Calculated properties

Crystal  Symmetry  Method  Computed minimum direct energy gap [eV]  experimental value
Ba2ThZr4N8  R-3m, rhombohedral  hybrid DFT (HSE06)  1.01  -
PON  I212121  hybrid DFT (HSE06)  7.24  -
CoMnO4  I41md  hybrid DFT (HSE06)  1.04  -
Cr3OsO6F2  Immm, orthorhombic  hybrid DFT (HSE06)  1.51  -
CaS  P63/mmc, hexagonal  DFT (r2SCAN)  2.50  CaS (Fm-3m): smallest direct gap 5.3 eV
spinel ZnIn2O4  Fd-3m  hybrid DFT (HSE06)  2.97  -
RaRuO4  I41/amd, tetragonal  hybrid DFT (HSE06)  2.36  -
MnCrTh2S6  P21/c, monoclinic  hybrid DFT (HSE06)  1.87  -